Computed values

1. F₄Tl₂Zn (No. 139), (1 0 0) surface plane, 6.2 Å slab: HISS computed E_gap 4.35 eV
2. GeSe (No. 8): r2SCAN a 6.978 Å, length of lattice vector b 14.38 Å, lattice parameter c 3.725 Å
3. Co₂Ga₅La (No. 71): r2SCAN-L (remark: doubtful: it includes the strain energy of another functional's geometry) enthalpy of formation -0.44 eV atom⁻¹
4. In3GaAl4N8 (R-3m): HSE06 computed max. energy gap near EF 2.736 eV, computed electronic gap between occupied and empty levels 2.736 eV
5. CaMoSiO5 (C2/c), neutral O vacancy (site 2 of 3), 32-atom cell, from the pure elements: LDA (remark: doubtful: it includes the strain energy of another functional's geometry) formation energy 6.08 eV
6. Ga₂NP (No. 8), (0 1 0) surface plane, 5.3 Å slab: PET-MAD-S 1.6 (machine-learned potential) surface energy σ 0.85 J/m^2
7. Ca₂MgPd₂ (No. 71), (1 0 0) surface plane, 10.8 Å slab: SCAN+rVV10 (remark: doubtful: it includes the strain energy of another functional's geometry) surface energy σ 1.10 J/m^2
8. Ti2Co, (001) film, about 10 Å thick ({100} on the underlying cubic axes): PBEsol a 2.953 Å, average nearest-neighbor distance 2.501 Å, thickness excluding van der Waals radii 7.538 Å